GaPdSn (R3m, #160) / MS-PBEl (remark: doubtful: it includes the strain energy of another functional's geometry) / formation energy -0.27 eV per atom
AlMg6Zn (P4/mmm, #123) / r2SCAN / volume 20.1 Å³ per atom
LaSn (Pm-3m, #221) / WC / formation energy -0.69 eV per atom
barium stannate (R-3, #148), 5 GPa / HSE06 / computed band gap 4.67 eV [measured: BaSnO3 (perovskite, Pm-3m) at ambient pressure: band gap 3.1 eV]